Within HSE06-D3(BJ) on r2SCAN+rVV10 geometries, one CO molecule on free-standing monolayer h-BN with a triangular nine-atom hole (six B and three N) whose 9 rim atoms each carry one H (in its physisorption well on the way in) is found to have a computed electronic bandgap at the Gamma point (periodic sheet, 96 atoms) of 4.38 eV.